Computed values

the study of adsorption in HSE06+D4 (starting from r2SCAN's structures) run on Ruddlesden-Popper Sr2ZrO4 [I4/mmm], (001) surface finished: E_ads(F) from HSE06+D4 = 0.638 eV
r2SCAN run on cubic VMnCoGa [P-43m, No. 215] finished: density = 7.92 g cm⁻³, energy relative to competing phases = 53 meV/atom, cohesion energy = 4.13 eV/atom, density of states at the Fermi level = 0.52 per eV per atom